First-principles data

formula; case; functional; maximum C-Al-N angle [°]
gaseous AlMe3(NCMe)⁺; doublet, cation of: (acetonitrile)trimethylaluminium; ωB97X-D3(BJ); 108
gaseous AlMe2(dmp)⁺; doublet, cation of: (3-dimethylaminopropyl)dimethylaluminium; ωB97X-D3(BJ); 112
gaseous AlMe3(NHMe2)⁺; doublet, cation of: (dimethylamine)trimethylaluminium; ωB97X-D3(BJ); 110